Calculated properties

formula; case; theory; remark; shortest bond length between an Ga atom of the adsorbate and an Pd atom of the surface [Å]; largest change in Ga-C bond length on adsorption [Å]; largest change in C-H bond length on adsorption [Å]
TEGa on the clean Pd(111) surface; coverage 0.95 per nm², intact; r2SCAN+rVV10; at best metastable, as a reacted form is lower in r2SCAN+rVV10; 2.60; 0.032; 0.018